DFT results

With r2SCAN-D4//ωB97X-D3(BJ), we obtain for the gas-phase dissociative ionization e⁻ + BCl2(NEtMe) → BCl(NEtMe)⁺ + Cl + 2 e⁻ (remark: not checked against measurements) a thermochemical threshold energy at 0 K of 11.38 eV.
Calculations on the gas-phase ion-pair formation e⁻ + ZnEtI → ZnEt⁺ + I⁻ + e⁻ with r2SCAN-D4//ωB97X-D3(BJ) (remark: not checked against measurements) yield a thermochemical threshold energy at 0 K of 7.50 eV.
Calculations on the gas-phase dissociative electron attachment e⁻ + BCl3(NCMe) → BCl3⁻ + MeCN (NCMe: acetonitrile) with ωB97M-V//ωB97X-D3(BJ) (remark: not checked against measurements) yield a thermochemical threshold energy at 0 K of -0.10 eV.
Calculations on the gas-phase dissociative electron attachment e⁻ + Sn(OH)(OiPr) → Sn(OH)⁻ + OiPr with r2SCAN-D4//ωB97X-D3(BJ) (remark: not checked against measurements) yield a thermochemical threshold energy at 0 K of 2.50 eV.
Calculations on the electron-induced loss of a singly charged oxygen cation from gas-phase MoOI2 leaving neutral MoI2 and 2 free electrons with r2SCAN-D4//ωB97X-D3(BJ) (remark: not checked against measurements) yield a thermochemical threshold energy at 0 K of 20.38 eV.
With B2GP-PLYP-D3(BJ)//ωB97X-D3(BJ), we obtain for the formation of the ZnBr⁺/Br⁻ ion pair in electron collisions with free ZnBr2 molecules (remark: not checked against measurements) a thermochemical threshold energy at 0 K of 9.21 eV.
With B2GP-PLYP-D3(BJ)//ωB97X-D3(BJ), we obtain for the gas-phase dissociative electron attachment e⁻ + MoCp2H2 → MoCpH2 + Cp⁻ (remark: not checked against measurements) a thermochemical threshold energy at 0 K of 3.64 eV.
With PBE0-D3(BJ)//ωB97X-D3(BJ), we obtain for the gas-phase dissociative ionization e⁻ + InMe3(thf) → InMe3⁺ + THF + 2 e⁻ (thf: tetrahydrofuran) (remark: not checked against measurements) a thermochemical threshold energy at 0 K of 8.43 eV.
Calculations on the gas-phase dissociative electron attachment e⁻ + ZnCl(StBu) → ZnCl + StBu⁻ with PBE0-D3(BJ)//ωB97X-D3(BJ) (remark: not checked against measurements) yield a thermochemical threshold energy at 0 K of 1.40 eV.
Calculations on electron-impact dissociative attachment of CBr2I2 gas forming CBrI2 and Br⁻ with ωB97M-V//ωB97X-D3(BJ) (remark: not checked against measurements) yield a thermochemical threshold energy at 0 K of -1.06 eV.
With B2GP-PLYP-D3(BJ)//ωB97X-D3(BJ), we obtain for dissociative electron attachment to gas-phase SiH(NH2) yielding Si(NH2)⁻ + H (remark: not checked against measurements; a ground state's spin is unsure) a thermochemical threshold energy at 0 K of 3.16 eV.
Calculations on the gas-phase dissociative ionization e⁻ + TeO2Br2 → TeO2Br + Br⁺ + 2 e⁻ with r2SCAN-D4//ωB97X-D3(BJ) (remark: not checked against measurements) yield a thermochemical threshold energy at 0 K of 13.46 eV.